Simulation summary

Crystal & Functional & Remark & Reaction barrier measured from the adsorbed reactant [eV] \\
\hline
loss of one H atom from adsorbed CH$_3$N(CH)CH$_3$ to the Ru(0001) surface, leaving CH$_3$N(C)CH$_3$* and H* & optB88-vdW//rev-vdW-DF2 & the same calculation in rev-vdW-DF2 missed its lab check & 0.15 \\